1. Nb3WO6 (R3, no. 146): r²SCAN+D3(BJ)-ATM cell volume per atom 11.2 Å³/atom
2. GeSe2 (P63mc), -1.5% biaxial strain in the (0001) plane: DFT (r2SCAN) density of states within about 0.2 eV of the Fermi energy 0.183 states/eV per atom
3. Pd3HfSe5 (R3, no. 146): DFT (r2SCAN) formation energy from the elements -0.44 eV atom⁻¹
4. BaSrSeSO8 (P3m1, no. 156), +0.5% biaxial strain in the (10-10) plane: DFT (r2SCAN) strain energy E_s 0.169 meV per atom, average of the two in-plane principal stresses (tension taken as positive) 0.331 GPa
5. B2 TiIr: r²SCAN+rVV10 (remark: doubtful) Fermi-surface average of v_F 3.034 10⁵ m/s
6. CuIn4AlTe8 (P-42m, no. 111): DFT (LDA) cell volume per atom 32.3 Å³/atom
7. rhombohedral Bi2Se3 (R-3m), -3% uniaxial strain along [0001]: DFT (LDA) softest optical mode frequency at q = 0 (negative if unstable) 48.53 cm⁻¹
8. CaMgNb2B8 (Immm, no. 71): r²SCAN+SOC density of states within about 0.4 eV of the Fermi energy 0.203 states/eV per atom
9. Sc4AuIn3 (P4/mmm): DFT (PBEsol) density of states within about 0.2 eV of the Fermi energy 0.923 states/eV per atom
10. IrSb2 (Fm-3m, no. 225): DFT (LDA) formation energy from the elements -0.06 eV atom⁻¹
11. In2Ga2P3Sb (Cmm2, no. 35): DFT (r2SCAN) cell volume per atom 25.0 Å³/atom
12. Cr2Mn3Al (P4/mmm, no. 123): optB88-vdW density of states within about 0.2 eV of the Fermi energy 0.664 states/eV per atom
13. chalcopyrite BeSiN2 (I-42d): SOGGA formation energy from the elements -1.35 eV atom⁻¹
14. Si2GeSn (Cm), -1.5% uniaxial strain along [010]: hybrid DFT (HSE06) calculated E_gap 0.42 eV
15. CdAlSiN3 (P21, no. 4), -3% biaxial strain in the (100) plane: hybrid DFT (HSE06) a-axis length 5.613 angstrom, unit cell dimension b 4.898 angstrom, lattice parameter c 5.630 angstrom, density 5.330 g/cm^3, ⟨d_NN⟩ 1.830 angstrom, shortest bond length from Al to its first coordination sphere 1.834 angstrom
16. ZrTiB4 (P6/mmm, no. 191), 2 + 2 superlattice: hybrid DFT (HSE06) calculated E_gap 0.00 eV